Computed values

Crystal	System	Method	Remark	Result
3C-SiC (F-43m) containing 1.5×10²¹ cm⁻³ of substitutional Mn_Si (3.12% of the Si sublattice)	neutral dopants arranged periodically, fixed undoped r2SCAN cell, without spin-orbit interaction	HSE06 on r²SCAN geometries	not checked against measurements; one dopant per cell can't show mixed charge states	number of free carriers per dopant in the host's bands 0.00
In2O3 (cubic, Ia-3) with a substitutional La content of 4.8×10²⁰/cm³ (1.56% of In lattice sites)	neutral impurity under periodic boundary conditions, site surrounded by 6 O, site-symmetry group 2, cell held at the undoped r2SCAN lattice, without spin-orbit coupling	LAK on r²SCAN geometries	not checked against measurements; another form is close in energy, and other methods may prefer it	number of free carriers per dopant in the host's bands 0.00
2H-MoSe2 (P63/mmc) with F on 2.08% of the Se sites (6.7×10²⁰ cm⁻³)	bulk layered crystal, periodic array of neutral dopants, at the undoped r2SCAN+rVV10 lattice, site symmetry m, no spin-orbit coupling	LAK on r²SCAN+rVV10 geometries	not checked against measurements; another form is close in energy, and other methods may prefer it; one dopant per cell can't show mixed charge states	number of free carriers per dopant in the host's bands 0.00
cubic SrTiO3 (Pm-3m) doped with Si on 3.7% of the Ti sites (6.2×10²⁰ cm⁻³)	neutral dopants arranged periodically, fixed undoped r2SCAN cell, without spin-orbit interaction	LAK on r²SCAN geometries	not checked against measurements	number of free carriers per dopant in the host's bands 0.00
Al-doped InP (F-43m, 6.1×10²⁰ cm⁻³, 3.12% of In sites substituted)	periodic doping, neutral charge state, lattice vectors held at pristine r2SCAN+rVV10 values, SOC off	HSE06 on r²SCAN geometries	not checked against measurements	number of free carriers per dopant in the host's bands 0.00; calculated band gap of the undoped host 1.393 eV; calculated gap between the doped cell's filled and empty bands (at the sampled k-points) 1.422 eV